{"formula": "Mg4InNbO8", "sg": "F-43m", "xc": "PET-MAD-S 1.6 (machine-learned potential)", "GH [GPa]": 64.12, "Young's modulus E in the Hill approximation [GPa]": 166.1, "elastic tensor component C11 [GPa]": 188.3, "elastic tensor component C12 [GPa]": 108.5, "elastic tensor component C44 [GPa]": 88.12, "Poisson's ratio (Voigt–Reuss–Hill average)": 0.295}
{"formula": "K4SeTe", "sg": "P4/mmm", "xc": "GW (G0W0 from r²SCAN)", "calculated bandgap energy [eV]": 3.77}